Computed values

Compound	Symmetry	Case	Method	Near-Fermi-level density of states (DOS, window half-width ≈ 0.4 eV) [states/eV per atom]
NiZnAs	F-43m	neutral antisite As on the Ni sublattice, 24-atom cell	r²SCAN	0.330